First-principles data

DFT-LDA predicts that AgMnInTe3 [P1] has a largest spin moment on one atom of 3.869 μB. hybrid DFT (HSE06) predicts that Br₄GaMoO [C2, #5] (fixed MoGaOCl₄ cell) has a largest spin moment on one atom of 0.500 μB. DFT (PBEsol) predicts that GeNiTi [F4̄3m, #216] (fixed TiNiSn cell) has a largest spin moment on one atom of 0.000 μB. DFT (r2SCAN) predicts that AcCuSO6 [P312] has a largest spin moment on one atom of 0.968 μB. SOGGA11 gives C₂MgMnO₆ [R3̄, #148] ((101̄0) biaxial strain, ε = -1%) a largest spin moment on one atom of 4.594 μB. sX-LDA predicts that AlCl₆Ru [R3̄m, #166] (under uniaxial strain of -1% in the [0001] direction) (remark: not the ground state) has a largest spin moment on one atom of 0.976 μB. AM05+U+SOC gives Mg₃MnSe₄ [P4̄2m, #111] a largest spin moment on one atom of 4.539 μB and a largest orbital moment on one atom, in size of 0.007 μB. DFT (PBEsol) gives Fe₂NaTe₄Tl [C2, #5] a largest spin moment on one atom of 2.567 μB. hybrid DFT (HSE06) predicts that Ir₂O₆Sr [P3̄1m, #162] has a largest spin moment on one atom of 0.001 μB. DFT (r2SCAN) gives CoCrCu₂O₄ [C2/m, #12] a largest spin moment on one atom of 2.512 μB. hybrid DFT (HSE06) gives AlCeLaO₆Ti [R3, #146] a largest spin moment on one atom of 0.991 μB. PBEsol+U+SOC predicts that EuIO₄Sb₂ [P4/mmm, #123] has a largest spin moment on one atom of 5.900 μB and a largest orbital moment on one atom, in size of 1.288 μB. r2SCAN+rVV10 gives FeAuF6 [R-3] (-1.6% biaxial strain in the (10-10) plane) a largest spin moment on one atom of 4.005 μB, an energy relative to the unstrained cell of 1.437 meV/atom and a mean in-plane stress, positive in tension of -1.127 GPa. PBEsol+SOC gives Cd2Mn2SeTe3 [P3m1] (remark: not the ground state) a largest spin moment on one atom of 4.347 μB and a largest orbital moment on one atom, in size of 0.022 μB. mBEEF gives AcCuO₆Te [P312, #149] a largest spin moment on one atom of 0.991 μB. DFT (PBEsol) gives Ni₃O₆Pt [R3, #146] ((0001) biaxial strain, ε = +2%) a largest spin moment on one atom of 1.263 μB, an energy relative to the unstrained cell of 7.482 meV/atom and a mean in-plane stress, positive in tension of 6.285 GPa.